DFT results

KGeBr3 (space group R3c) by r²SCAN+rVV10 => static ε_r 11.3